An O atom (bonded to 1 In, 1 Ga and 1 Zn; to 1 In, 2 Ga and 1 Zn without the defect; 3.60 Å from the defect) at interstitial H (charge -1; as a hydroxyl; nearest metals Ga at 2.5 Å, In at 2.7 Å, In at 2.9 Å, In at 2.9 Å and Zn at 3.0 Å) in amorphous InGaZnO4 was studied in LAK on r²SCAN geometries (remark: such values missed their lab check; a learned potential made the glass; it may ionize in a larger cell; metals trap two of the electrons, and in HSE06 such forms are almost never as stable as charge +1; includes a lasting rearrangement of the glass), where its quadrupole coupling C_Q of ¹⁷O equals 3.88 MHz. Within HSE06 on r²SCAN geometries, an O atom (bonded to 1 In and 3 Zn; 3.38 Å from the defect) at interstitial H (charge +1; as a hydroxyl; nearest metals Zn at 2.4 Å, Zn at 2.5 Å, Zn at 2.7 Å, Ga at 2.9 Å and In at 2.9 Å) in amorphous mixed oxide of indium, gallium and zinc in the atomic proportions 1:3:6 (remark: such values missed their lab check; a learned potential made the glass) is found to have a quadrupole coupling C_Q of ¹⁷O of 3.87 MHz. Within HSE06 on r²SCAN geometries, an O atom (bonded to 1 Ga and 3 Zn; 2.43 Å from the defect) at an O vacancy holding one H (charge -1; as H on metal; the missing O was bonded to 1 In and 3 Zn; nearest metals Ga at 1.5 Å, In at 1.8 Å, Zn at 2.5 Å, Zn at 2.6 Å and Zn at 3.3 Å) in amorphous mixed oxide of indium, gallium and zinc in the atomic proportions 1:1:4 (remark: such values missed their lab check; a learned potential made the glass; metals trap two of the electrons, and in HSE06 such forms are almost never as stable as charge +1) is found to have a quadrupole coupling C_Q of ¹⁷O of 1.31 MHz. Within DFT-r2SCAN, an O atom (bonded to 1 In and 2 Ga; 2.83 Å from the defect) at interstitial H (charge +1; as a hydroxyl; nearest metals In at 2.7 Å, Ga at 2.7 Å, In at 2.7 Å, Ga at 2.8 Å and In at 2.9 Å) in amorphous ternary oxide containing indium and gallium in a mole ratio of 1 to 1 (remark: such values missed their lab check; a learned potential made the glass; includes a lasting rearrangement of the glass) is found to have a quadrupole coupling C_Q of ¹⁷O of 6.66 MHz and a field-gradient asymmetry η of 0.17. Within DFT-r2SCAN, an O atom (bonded to 3 In and 1 Zn; 2.60 Å from the defect) at an O vacancy holding one H (charge -1; as H on metal; the missing O was bonded to 2 In, 1 Ga and 1 Zn; nearest metals Zn at 1.8 Å, In at 1.8 Å, Zn at 2.5 Å, In at 2.7 Å and In at 3.5 Å) in amorphous In-Ga-Zn oxide (In:Ga:Zn = 4:1:1) (remark: such values missed their lab check; a learned potential made the glass; it may ionize in a larger cell; metals trap two of the electrons, and in HSE06 such forms are almost never as stable as charge +1) is found to have a quadrupole coupling C_Q of ¹⁷O of -3.22 MHz and a field-gradient asymmetry η of 0.62. Within r²SCAN with semicore states, an O atom (bonded to 3 In and 1 Zn at 1.97 to 2.30 Å) in amorphous In-Ga-Zn oxide (In:Ga:Zn = 1:1:2) (defect-free, quenched sample 2) (remark: such values missed their lab check; a learned potential made the glass) is found to have a quadrupole coupling C_Q of ¹⁷O of 2.87 MHz. Within r²SCAN with semicore states, an O atom (bonded to 1 In and 3 Zn at 1.90 to 2.17 Å) in amorphous ternary oxide containing indium and zinc in a mole ratio of 1 to 1 (pristine structure from quench run 2) (remark: such values missed their lab check; a learned potential made the glass) is found to have a quadrupole coupling C_Q of ¹⁷O of 4.30 MHz. Within LAK on r²SCAN geometries, an O atom (bonded to 1 In and 3 Zn; 3.27 Å from the defect) at an O vacancy holding two H (charge +2; as one H on metal and a hydroxyl; the missing O was bonded to 1 In and 3 Zn; nearest metals Zn at 1.9 Å, Zn at 1.9 Å, In at 2.4 Å, Zn at 2.5 Å and Zn at 3.0 Å) in amorphous ternary oxide containing indium and zinc in a mole ratio of 1 to 3 (remark: such values missed their lab check; a learned potential made the glass) is found to have a quadrupole coupling C_Q of ¹⁷O of 3.62 MHz.